Simulation summary

HSE06 hybrid DFT run on Ga4TeSeS2, Sb substituting for Se in a sheet, 1 in 4 (remark: doubtful) finished: E_vac − E_CBM = 5.12 eV
DFT (PBEsol) run on HITeZr, nanosheet (remark: doubtful) finished: E_vac − E_CBM = 2.73 eV
HSE06 hybrid DFT run on TlCdSbBr6 (P312), (11-20) surface, 10.7 Å film finished: E_vac − E_CBM = 3.49 eV
DFT-LDA run on Br2Mn (P6_3mc), nanosheet, number of layers: 1 finished: E_vac − E_CBM = 4.91 eV
DFT (PBEsol) run on Al4N3P (P3m1), (11-20) surface, 4.9 Å film finished: E_vac − E_CBM = 3.72 eV
r2SCAN meta-GGA run on α-FHoS (100) surface, film thickness 7.5 Å (remark: doubtful: the cell isn't fully relaxed) finished: E_vac − E_CBM = 5.04 eV
r2SCAN meta-GGA run on chalcopyrite AlLiTe2 (110) surface, film thickness 20.2 Å finished: E_vac − E_CBM = 3.39 eV
r2SCAN+D3(BJ) run on PtSe4Te (P-1), nanosheet, number of layers: 1 finished: E_vac − E_CBM = 4.53 eV
HSE12 run on Ga4N3P, slab model of the (11-20) surface, approximately 8 Å thick, indexed in the ordered unit cell, with Sb on the outermost P sites finished: E_vac − E_CBM = 3.72 eV
r2SCAN meta-GGA run on BaCaCdAs2 (Cmc21), (100) surface, 6.6 Å film finished: E_vac − E_CBM = 3.06 eV
HSE06 hybrid DFT run on Al2Ga3P2Sb3 (010) surface (Cm), film thickness 4.1 Å finished: E_vac − E_CBM = 3.46 eV
HSE06 hybrid DFT run on Li2O (P42/mnm), (001) surface, 4.6 Å film finished: E_vac − E_CBM = 1.71 eV
DFT (PBEsol) run on FI2La, yttrium atom occupying a lanthanum lattice site in a sheet, 1 in every 9 substituted finished: E_vac − E_CBM = 3.79 eV
r2SCAN meta-GGA run on Ge2PtS2Te2 (C2/m), nanosheet, number of layers: 1 finished: E_vac − E_CBM = 4.85 eV
HSEsol run on C2Mg, slab model of the (110) surface, roughly 14 Å in thickness, outermost C sites occupied by Ge finished: E_vac − E_CBM = 3.66 eV
DFT (PBEsol) run on Nb2O7Sr2 (110) surface (C2/m), film thickness 11.2 Å finished: E_vac − E_CBM = 2.17 eV